DFT results

crystal, symmetry, case, functional, remark, electrical resistivity at 300 K [micro-ohm cm], experiment
LaIrPt, No. 187, -, r2SCAN, doubtful, 35.5, -
Ti₅Ir₃, No. 123, -, PBEsol, -, 49.4, -
TaAg2In, F-43m, -, r2SCAN, doubtful: two programs disagree under PBEsol, 34.9, -
Ag₇Pt, No. 225, -, PBEsol, -, 2.5, -
ZrAl₂Ge, No. 139, -, r2SCAN, -, 27.0, -
AuSn₂, No. 15, -, PBEsol, -, 14.5, AuSn2 (Pbca): resistivity = 33.3 μΩ cm (298 K)
Sc₂PdCu, No. 123, -, r2SCAN, doubtful, 17.2, -
fluorite-type CoSi2, Fm-3m, -, r2SCAN, -, 9.0, "resistivity = 15 μΩ cm (single crystal, 298 K, high residual resistivity from defects)"
SrCu3Si2, P6/mmm, on the lattice of SrPt3Si2, PBEsol, -, 24.6, -
Ru₇Rh, No. 35, -, r2SCAN, -, 9.7, -
Mg3Ca, Fm-3m, on the lattice of Mg3La, PBEsol, -, 13.6, -
Ti6AgGe, P-6m2, on the lattice of Ti6AgSn, r2SCAN, doubtful, 129.4, -
Ti₆Al₂As, No. 189, -, PBEsol, -, 40.0, -
Sr₂Pt₂Sn, No. 71, -, r2SCAN, -, 31.7, -
CaAlSi, No. 129, -, PBEsol, -, 23.2, -
Hf2BSe, P63/mmc, -, PBEsol, -, 26.9, -